Simulation summary

Q: What does r2SCAN meta-GGA give for the Y-Pd-Sn compound YPdSn (P-62m, No. 189)?
A: The real part of the relative permittivity at 633 nm is -0.65 and the ε$_2$ at 633 nm is 16.

Q: What does r2SCAN+rVV10 give for C$_{36}$H$_{42}$O$_2$ (P-1, No. 2)?
A: The hull distance is 99 meV/atom, the energy of cohesion is 4.90 eV per atom and the density is 1.33 g cm⁻³.

Task: estimate the r2SCAN meta-GGA result for Y5PtAg2 (Pbam).
Answer: reflectivity (450 nm) 42 %, reflectivity (550 nm) 50 %, reflectivity (633 nm) 56 % and reflectivity (650 nm) 57 %

Task: estimate the r2SCAN+U result for selenate jarosite RbFe$_3$(SeO$_4$)$_2$(OH)$_6$.
Answer: shortest H–O bond length 0.97 Å, shortest Se–O bond length 1.63 Å, shortest Fe–O bond length 2.00 Å and shortest Rb–O bond length 2.92 Å

Task: estimate the r2SCAN meta-GGA result for the Y-Mg-Al compound Y$_6$MgAl$_5$ (Cmmm, No. 65).
Answer: reflectivity (450 nm) 58 %, reflectivity (550 nm) 61 %, reflectivity (633 nm) 61 % and reflectivity (650 nm) 62 %

Q: What does r2SCAN meta-GGA give for V2Co3Ga2 (R-3m)?
A: The DOS at the Fermi level is 0.37 per eV per atom.

Q: What does r2SCAN meta-GGA give for PtGeSb (P2$_1$/c, No. 14)?
A: The DOS at the Fermi level (SOC included) is 0.018 per eV per atom.

Task: estimate the r2SCAN+U result for SrCaFe2O5 (Pna21).
Answer: average QTAIM charge of Sr 1.60 e, average QTAIM charge of Ca 1.59 e, average QTAIM charge of Fe 1.81 e and average QTAIM charge of O -1.36 e